DFT results

Calculations on InAlP₂:Si (space group P-4m2) with Si substituting 6.25% of P, [Si_P] = 1.4×10²¹ cm⁻³ (ordered alloy, periodic array of neutral dopants, at the undoped r2SCAN lattice, site symmetry mm2) with r2SCAN meta-GGA (remark: not checked against measurements) yield a mean bond distance between the silicon atom and its first neighbours of 2.490 Å, a minimum nearest-neighbour distance of Si of 2.423 Å, a d_max(Si–NN) of 2.558 Å, a displacement Δr of Si relative to the host lattice site of 0.06 Å and a ⟨d_NN⟩ of the replaced atom in the pure host of 2.463 Å.
Calculations on AlP (F-43m) with Si on 1.56% of the P sites (3.8×10²⁰ cm⁻³) (periodic array of neutral dopants, at the undoped r2SCAN lattice, site symmetry -43m) with r2SCAN meta-GGA (remark: not checked against measurements; another form is close in energy, and other methods may prefer it) yield a mean bond distance between the silicon atom and its first neighbours of 2.425 Å, a displacement Δr of Si relative to the host lattice site of 0.00 Å, a magnetic moment per dopant atom of 0.97 Bohr magnetons, a ⟨d_NN⟩ of the replaced atom in the pure host of 2.372 Å, a mean Δa/a_0 (free cell) of 0.077 % and a dopant-induced linear strain normalized to dopant density of 2.02 Å3.
Calculations on MgZnO₂ in space group Pmc2₁ with 3.12% Si substitution on the Zn sublattice, 6.6×10²⁰ cm⁻³ (ordered alloy, periodic array of neutral dopants, at the undoped r2SCAN lattice, site symmetry m) with r2SCAN meta-GGA (remark: not checked against measurements) yield a mean bond distance between the silicon atom and its first neighbours of 1.665 Å, a minimum nearest-neighbour distance of Si of 1.663 Å, a d_max(Si–NN) of 1.669 Å, a displacement Δr of Si relative to the host lattice site of 0.03 Å and a ⟨d_NN⟩ of the replaced atom in the pure host of 1.982 Å.
With r2SCAN meta-GGA, we obtain for anatase TiO₂:Si (I41/amd) with Si_Ti on 3.12% of Ti sites, 9.1×10²⁰ cm⁻³ (periodic array of neutral dopants, at the undoped r2SCAN lattice, site symmetry -42m) (remark: not checked against measurements) a mean bond distance between the silicon atom and its first neighbours of 1.804 Å, a minimum nearest-neighbour distance of Si of 1.778 Å, a d_max(Si–NN) of 1.817 Å, a displacement Δr of Si relative to the host lattice site of 0.00 Å and a ⟨d_NN⟩ of the replaced atom in the pure host of 1.951 Å.